Task: estimate the optB86b-vdW result for Ca<sub>2</sub>GeO<sub>4</sub> (Fddd, no. 70).
Answer: mean electron mass 0.42 electron masses

Task: estimate the PBEsol result for LuN<sub>6</sub>W<sub>2</sub>Y (C2/c, no. 15).
Answer: mean electron mass 1.30 electron masses

Task: estimate the r2SCAN result for RuSeTe (P21/c).
Answer: mean electron mass 0.80 electron masses

Q: What does PBEsol give for HgMg2SeSTe (Cm) (remark: doubtful: the gap is so narrow that the bands may be inverted)?
A: The mean electron mass is 0.07 electron masses.

Task: estimate the r2SCAN-L result for Ba4Sr4Si3Ge (P-43m) (remark: doubtful: the gap is so narrow that the bands may be inverted).
Answer: mean electron mass 1.10 electron masses

Q: What does r2SCAN+rVV10 give for an atomically thin sheet of GeS<sub>3</sub>Sn (P2<sub>1</sub>/c, no. 14) (2 monolayers)?
A: The mean electron mass is 0.65 electron masses.

Q: What does rVV10 give for a sheet of HfNAt (Pmmn) (2 layers)?
A: The mean electron mass is 0.28 electron masses.

Q: What does HSE06+D3 give for an atomically thin sheet of 4H-Br<sub>2</sub>Cd (1 monolayer)?
A: The mean electron mass is 0.36 electron masses.

Task: estimate the LDA result for SnZnSSe (R3m) (remark: doubtful).
Answer: mean electron mass 0.14 electron masses

Task: estimate the TASK result for Al<sub>7</sub>BSb<sub>8</sub> (Imm2, no. 44).
Answer: mean electron mass 0.20 electron masses

Task: estimate the r2SCAN+rVV10 result for a sheet of Ag2WSe4 (I-42m) (2 layers).
Answer: mean electron mass 0.68 electron masses

Q: What does PBEsol give for As<sub>4</sub>Ga<sub>2</sub>SiZn (I-42m, no. 121)?
A: The mean electron mass is 0.05 electron masses.

Q: What does mBEEF give for BiSb5SeTe8 (Cm)?
A: The mean electron mass is 0.14 electron masses.

Q: What does LDA give for Cd<sub>5</sub>SeTe<sub>7</sub>Zn<sub>3</sub> (Pmm2, no. 25)?
A: The mean electron mass is 0.05 electron masses.

Q: What does rev-vdW-DF2 give for As<sub>3</sub>PSe<sub>6</sub> (Cm, no. 8) (remark: doubtful)?
A: The mean electron mass is 0.11 electron masses.

Task: estimate the r2SCAN+D3(BJ)-ATM result for Ga<sub>4</sub>S<sub>2</sub>SeTe (Pm, no. 6).
Answer: mean electron mass 0.30 electron masses

Task: estimate the r2SCAN result for Hg<sub>2</sub>SeTe<sub>2</sub>Zn (C2, no. 5).
Answer: mean electron mass 0.38 electron masses

Q: What does LAK give for GeSeSnTe (R3m, no. 160)?
A: The mean electron mass is 0.22 electron masses.

Q: What does HISS give for CoGaMo (F-43m, no. 216)?
A: The mean electron mass is 0.09 electron masses.

Task: estimate the vdW-DF-cx result for Zn6S2Te3Se (P1).
Answer: mean electron mass 0.11 electron masses

Task: estimate the r2SCAN+D3(BJ) result for a sheet of Cu2SnCl6 (R-3) (2 layers).
Answer: mean electron mass 0.46 electron masses

Q: What does PBEsol give for HfO<sub>12</sub>Y<sub>4</sub>Zr<sub>2</sub> (P-1, no. 2)?
A: The mean electron mass is 1.83 electron masses.

Q: What does GLLB-SC give for Ga<sub>2</sub>MgSSeTe<sub>2</sub> (P1, no. 1)?
A: The mean electron mass is 0.23 electron masses.

Task: estimate the r2SCAN+SOC result for Cu<sub>2</sub>S<sub>4</sub>SiSr (I-42m, no. 121).
Answer: mean electron mass 0.28 electron masses